{"compound": "the reaction (Cp)* → cyclo[CCHCHCHCH]* + H* on Si-terminated NiSi2(111) precovered with 7.8 O per nm²", "system": "1.15 nm² cell", "method": "rev-vdW-DF2", "remark": "the layer has a lower arrangement that the search missed; the surface itself rearranges; counts from the reactant's rearranged layer; the search may have missed a lower arrangement of the layer; may include a further rebuilding of the surface", "C-H distance in the transition state (breaking bond) [Å]": 1.66, "magnitude of the transition state's imaginary frequency (rigid slab) [cm-1]": 1368, "net Bader charge on the adsorbate in the transition state [e]": -1.07, "zero-point correction to the forward barrier [eV]": -0.19}
{"compound": "HfSiO4", "space_group": "I41/amd", "system": "Mn on Hf's site, charge +1, spin 2, about Cs symmetry, nucleus: Mn with 6 O at 1.89 to 2.10 Å, part of the defect and with the most spin", "method": "DFT-HSE06", "remark": "transition-metal guests' couplings missed their lab check; the ground state is unsure; the orbital term is left out, and may be large", "isotropic ⁵⁵Mn hyperfine coupling a [MHz]": -105, "axial ⁵⁵Mn hyperfine coupling b (A∥ = a + 2b) [MHz]": 4.15}